Computed values

Task: estimate the ωB97M-V//r2SCAN+rVV10 result for the reaction Ti* + TaCl5(g) → [1 Ta in Ti's place, with 1 Cl adsorbed]* + TiCl4(g) at a top Ti atom (originally bonded to 5 O) on TiO2 (rutile, P4₂/mnm, clean (110) surface) (1.15 nm² cell) (remark: not checked against measurements; sensitive to the slab's thickness).
Answer: reaction energy of the conversion -1.16 eV

Q: What does RPBE//r2SCAN+rVV10 give for the reaction Hf* + 2 AlCl3(g) → [2 Al in Hf's place, with 2 Cl adsorbed]* + HfCl4(g) at a top Hf atom (originally bonded to 6 O) on unmodified (-111) face of monoclinic-phase HfO2 (1.31 nm² cell) (remark: not checked against measurements)?
A: The reaction energy of the conversion is -1.84 eV.

Task: estimate the RPBE//r2SCAN+rVV10 result for the reaction In* + SiBr4(g) → [1 Si in In's place, with 1 Br adsorbed]* + InBr3(g) at a top In atom (originally bonded to 5 O) on adsorbate-free In2O3(111) (bixbyite) (1.78 nm² cell) (remark: not checked against measurements).
Answer: reaction energy of the conversion -2.68 eV

Task: estimate the RPBE//r2SCAN+rVV10 result for the reaction La* + NbF5(g) → [1 Nb in La's place, with 2 F adsorbed]* + LaF3(g) at a top La atom (originally bonded to 6 O) on clean hexagonal La2O3(0001) surface (1.20 nm² cell) (remark: not checked against measurements).
Answer: reaction energy of the conversion -2.02 eV

Q: What does rev-vdW-DF2//r2SCAN+rVV10 give for the reaction Mg* + SnCl4(g) → [1 Sn in Mg's place, with 2 Cl adsorbed]* + MgCl2(g) at a top Mg atom (originally bonded to 5 O) on pristine MgO(100) surface (1.41 nm² cell) (remark: not checked against measurements)?
A: The reaction energy of the conversion is 0.32 eV.

Task: estimate the ωB97M-V//r2SCAN+rVV10 result for the reaction Al* + BBr3(g) → [1 B in Al's place]* + AlBr3(g) at a top Al atom (originally bonded to 3 O) on adsorbate-free amorphous Al2O3 (1.11 nm² cell) (remark: not checked against measurements; one patch of a glass that a learned potential made).
Answer: reaction energy of the conversion -1.80 eV

Task: estimate the HSE06-D3(BJ)//r2SCAN+rVV10 result for the reaction Fe* + AlCl3(g) → [1 Al in Fe's place]* + FeCl3(g) at a top Fe atom (originally bonded to 5 O) on bare alpha-Fe2O3(01-12) (1.35 nm² cell) (remark: not checked against measurements).
Answer: reaction energy of the conversion -0.81 eV

Task: estimate the ωB97M-V//r2SCAN+rVV10 result for the reaction Cr* + SiCl4(g) → [1 Si in Cr's place, with 1 Cl adsorbed]* + CrCl3(g) at a top Cr atom (originally bonded to 5 O) on pristine Cr2O3(01-12) surface (1.32 nm² cell) (remark: not checked against measurements).
Answer: reaction energy of the conversion 0.21 eV

Task: estimate the rev-vdW-DF2//r2SCAN+rVV10 result for the reaction Sn* + 2 Ga(CH3)3(g) → [2 Ga in Sn's place, with 2 CH3 adsorbed]* + Sn(CH3)4(g) at a top Sn atom (originally bonded to 5 O) on SnO2 (rutile, P4₂/mnm, clean (110) surface) (1.29 nm² cell) (remark: not checked against measurements; a state may be metastable; sensitive to the slab's thickness).
Answer: reaction energy of the conversion -3.63 eV

Task: estimate the ωB97M-V//r2SCAN+rVV10 result for the reaction Ga* + B(CH3)3(g) → [1 B in Ga's place]* + Ga(CH3)3(g) at a top Ga atom (originally bonded to 3 O) on clean (010) facet of β-Ga2O3 (1.37 nm² cell) (remark: not checked against measurements; the surface is metastable, as it has a lower form).
Answer: reaction energy of the conversion -1.07 eV

Task: estimate the RPBE//r2SCAN+rVV10 result for the reaction Cu* + SiCl4(g) → [1 Si in Cu's place, with 2 Cl adsorbed]* + CuCl2(g) at a top Cu atom (originally bonded to 3 O) on bare CuO(111) (1.39 nm² cell) (remark: not checked against measurements; another spin state is close in energy; electrons also move or pair; its electronic state is in doubt; r2SCAN+rVV10 distorts this crystal's cell).
Answer: reaction energy of the conversion -1.37 eV

Q: What does RPBE//r2SCAN+rVV10 give for the reaction Zn* + GaCl3(g) → [1 Ga in Zn's place, with 1 Cl adsorbed]* + ZnCl2(g) at a top Zn atom (originally bonded to 3 O) on pristine wurtzite ZnO(10-10) (1.34 nm² cell) (remark: not checked against measurements)?
A: The reaction energy of the conversion is -1.14 eV.

Task: estimate the rev-vdW-DF2//r2SCAN+rVV10 result for the reaction Ni* + TaCl5(g) → [1 Ta in Ni's place, with 3 Cl adsorbed]* + NiCl2(g) at a top Ni atom (originally bonded to 5 O) on pristine NiO(100) surface (1.38 nm² cell) (remark: not checked against measurements).
Answer: reaction energy of the conversion -2.29 eV

Q: What does HSE06-D3(BJ)//r2SCAN+rVV10 give for the reaction Zr* + WCl6(g) → [1 W in Zr's place, with 2 Cl adsorbed]* + ZrCl4(g) at a top Zr atom (originally bonded to 6 O) on unmodified (-111) face of monoclinic-phase ZrO2 (1.33 nm² cell) (remark: not checked against measurements)?
A: The reaction energy of the conversion is -2.31 eV.

Task: estimate the r2SCAN+rVV10 result for the reaction Y* + MoF6(g) → [1 Mo in Y's place, with 3 F adsorbed]* + YF3(g) at a top Y atom (originally bonded to 5 O) on adsorbate-free Y2O3(111) (bixbyite) (1.94 nm² cell) (remark: not checked against measurements).
Answer: reaction energy of the conversion -5.35 eV

Task: estimate the RPBE//r2SCAN+rVV10 result for the reaction Ca* + TiCl4(g) → [1 Ti in Ca's place, with 2 Cl adsorbed]* + CaCl2(g) at a top Ca atom (originally bonded to 5 O) on bare CaO(100) (1.37 nm² cell) (remark: not checked against measurements).
Answer: reaction energy of the conversion -1.98 eV